Computed values

At the DFT-r2SCAN level, AuCu2PtZn4 in Pmm2 shows an optical absorption per unit volume of a small spherical particle in water between 400 and 700 nm of 27 μm²/μm³ and an optical absorption per unit volume of a small spherical particle in water between 700 and 1350 nm of 1.7 μm²/μm³.

According to DFT-r2SCAN, Ag6Au5Ga in C2/m has an optical absorption per unit volume of a small spherical particle in water between 400 and 700 nm of 34 μm²/μm³ and an optical absorption per unit volume of a small spherical particle in water between 700 and 1350 nm of 1.3 μm²/μm³.

According to DFT-r2SCAN, Pt3Sn2Bi in Cmcm has an optical absorption per unit volume of a small spherical particle in water between 400 and 700 nm of 18 μm²/μm³ and an optical absorption per unit volume of a small spherical particle in water between 700 and 1350 nm of 4.2 μm²/μm³.

At the DFT-r2SCAN level, Sr2Pt3Ge5 in Ibam shows an optical absorption per unit volume of a small spherical particle in water between 400 and 700 nm of 20 μm²/μm³ and an optical absorption per unit volume of a small spherical particle in water between 700 and 1350 nm of 5.6 μm²/μm³.